Al(CH3)3(ad) on a Ru(0001) slab preloaded with 2.5 acac ligands per nm², 1.59 nm² cell, acac: acetylacetonate by rev-vdW-DF2 (remark: this method missed its lab check on clean surfaces; an adsorbed state may be short-lived; the clean surface's cell may differ in width; it binds differently on the clean surface) => ΔE_ads relative to the clean surface (positive = weaker adsorption) 0.82 eV